MnFe$_{14}$Co (R3m)
functional: r2SCAN
density: 7.86 g/cm^3
energy above the convex hull of competing phases: 39 meV per atom
cohesive energy: 4.58 eV/atom
total density of states (TDOS) at E$_{F}$: 0.69 per eV per atom

ThGeTe (I4/mmm)
functional: r2SCAN+rVV10
density: 8.84 g/cm^3
energy above the convex hull of competing phases: 9 meV per atom
cohesive energy: 5.46 eV/atom
total density of states (TDOS) at E$_{F}$: 0.20 per eV per atom
experiment: ThGeTe (tetragonal): density 8.97 g/cm³ (powder, X-ray density)

BiSc$_{4}$Te$_{3}$ (P6$_{3}$/mmc)
functional: r2SCAN+rVV10
density: 6.22 g/cm^3
energy above the convex hull of competing phases: 4 meV per atom
cohesive energy: 4.61 eV/atom
total density of states (TDOS) at E$_{F}$: 0.54 per eV per atom

Nd$_{3}$Ni$_{6}$Ga$_{2}$ (Im$\bar{3}$m)
functional: r2SCAN
density: 8.42 g/cm^3
energy above the convex hull of competing phases: 15 meV per atom
total density of states (TDOS) at E$_{F}$: 0.73 per eV per atom

Cd$_{3}$ZnS$_{4}$ (P$\bar{4}$3m)
functional: r2SCAN+rVV10
density: 4.70 g/cm^3
energy above the convex hull of competing phases: 12 meV per atom
cohesive energy: 3.06 eV/atom

Ni$_{7}$GeAs$_{2}$ (I4/mmm)
functional: r2SCAN
density: 8.54 g/cm^3
energy above the convex hull of competing phases: 22 meV per atom
cohesive energy: 4.44 eV/atom
total density of states (TDOS) at E$_{F}$: 0.39 per eV per atom

Ti$_{3}$Mn$_{2}$Rh (P4/mmm)
functional: r2SCAN
density: 7.22 g/cm^3
energy above the convex hull of competing phases: 11 meV per atom
cohesive energy: 4.74 eV/atom
total density of states (TDOS) at E$_{F}$: 0.45 per eV per atom

Sr7CaZr8(BO3)16 (R-3)
functional: r2SCAN0
density: 4.02 g/cm^3
energy above the convex hull of competing phases: 6 meV per atom

quadruple perovskite Cu3Fe4HoO12
functional: r2SCAN
density: 6.66 g/cm^3
energy above the convex hull of competing phases: 13 meV per atom
total density of states (TDOS) at E$_{F}$: 0.18 per eV per atom

NaYIrO$_{4}$ (Pnma)
functional: r2SCAN
density: 7.18 g/cm^3
energy above the convex hull of competing phases: 65 meV per atom
cohesive energy: 5.51 eV/atom
total density of states (TDOS) at E$_{F}$: 0.22 per eV per atom

alpha-Sr$_{2}$VO$_{4}$ (I4/mmm)
functional: r2SCAN+U
density: 5.16 g/cm^3
energy above the convex hull of competing phases: -10 meV per atom

Tb$_{3}$ThN$_{4}$ (Cmmm)
functional: r2SCAN
density: 10.20 g/cm^3
energy above the convex hull of competing phases: 9 meV per atom
total density of states (TDOS) at E$_{F}$: 0.17 per eV per atom

Zr$_{5}$Sn$_{3}$H (P6$_{3}$/mcm)
functional: r2SCAN
density: 7.36 g/cm^3
cohesive energy: 5.15 eV/atom
total density of states (TDOS) at E$_{F}$: 0.639 per eV per atom

MnNb3Se8 (P63/mmc)
functional: r2SCAN+rVV10
density: 6.14 g/cm^3
cohesive energy: 4.66 eV/atom

NbOCl$_{2}$ (Immm), non-spin-polarized
functional: r2SCAN
density: 3.28 g/cm^3
cohesive energy: 5.04 eV/atom

AgSbSe$_{3}$ (C2/m)
functional: r2SCAN+rVV10
density: 5.80 g/cm^3
energy above the convex hull of competing phases: 59 meV per atom
cohesive energy: 2.95 eV/atom
total density of states (TDOS) at E$_{F}$: 0.57 per eV per atom

Fe$_{2}$Co$_{3}$Ge (P$\bar{3}$m1)
functional: r2SCAN
density: 8.64 g/cm^3
energy above the convex hull of competing phases: 2 meV per atom
cohesive energy: 4.77 eV/atom
total density of states (TDOS) at E$_{F}$: 0.21 per eV per atom

Ti$_{7}$VO$_{16}$ (Immm)
functional: r2SCANh
density: 4.34 g/cm^3
energy above the convex hull of competing phases: 19 meV per atom

K$_{2}$Pd$_{2}$Sb (P4/nmm)
functional: r2SCAN
density: 3.79 g/cm^3
energy above the convex hull of competing phases: 165 meV per atom
cohesive energy: 2.76 eV/atom
total density of states (TDOS) at E$_{F}$: 0.31 per eV per atom

CoNbO4 (C2/m)
functional: r2SCAN+rVV10
density: 5.13 g/cm^3
energy above the convex hull of competing phases: 54 meV per atom
cohesive energy: 6.09 eV/atom

TiTa$_{3}$Co$_{2}$ (Fmm2)
functional: r2SCAN
density: 13.00 g/cm^3
energy above the convex hull of competing phases: 59 meV per atom
cohesive energy: 6.50 eV/atom
total density of states (TDOS) at E$_{F}$: 0.82 per eV per atom

Er2CuGe6 (Amm2)
functional: r2SCAN
density: 8.09 g/cm^3
energy above the convex hull of competing phases: 69 meV per atom
total density of states (TDOS) at E$_{F}$: 0.21 per eV per atom

Hf$_{3}$CoAl$_{2}$C (Fd$\bar{3}$m)
functional: r2SCAN
density: 10.32 g/cm^3
energy above the convex hull of competing phases: -12 meV per atom
cohesive energy: 6.21 eV/atom
total density of states (TDOS) at E$_{F}$: 0.69 per eV per atom

Rb2LiScCl6 (Fm-3m)
functional: r2SCAN+rVV10
density: 2.89 g/cm^3
energy above the convex hull of competing phases: -18 meV per atom
cohesive energy: 3.96 eV/atom

rock-salt HoTe (Fm-3m), no spin
functional: r2SCAN+rVV10
density: 8.65 g/cm^3
total density of states (TDOS) at E$_{F}$: 0.526 per eV per atom

Ba$_{15}$FeP$_{48}$ (P1)
functional: r2SCAN+rVV10
density: 3.78 g/cm^3
energy above the convex hull of competing phases: 64 meV per atom
cohesive energy: 4.02 eV/atom

LN-type ZnSnO$_{3}$
functional: PBEsol
density: 6.84 g/cm^3
energy above the convex hull of competing phases: 30 meV per atom

Cu$_{2}$HgSiSeS$_{3}$ (Cm)
functional: r2SCAN
density: 5.52 g/cm^3
energy above the convex hull of competing phases: 30 meV per atom
cohesive energy: 3.49 eV/atom

LiBiGe$_{3}$Te$_{5}$ (R3m)
functional: r2SCAN+rVV10
density: 6.37 g/cm^3
energy above the convex hull of competing phases: 41 meV per atom
cohesive energy: 3.12 eV/atom

Ti$_{4}$NbC$_{4}$N (C2/m)
functional: r2SCAN
density: 5.62 g/cm^3
cohesive energy: 7.18 eV/atom
total density of states (TDOS) at E$_{F}$: 0.279 per eV per atom

RbCdHfF$_{7}$ (Cmcm)
functional: r2SCAN
density: 5.28 g/cm^3
energy above the convex hull of competing phases: -4 meV per atom
cohesive energy: 4.89 eV/atom

MgPtIn4 (I4/mcm)
functional: r2SCAN+rVV10
density: 8.63 g/cm^3
energy above the convex hull of competing phases: -5 meV per atom
cohesive energy: 3.45 eV/atom
total density of states (TDOS) at E$_{F}$: 0.37 per eV per atom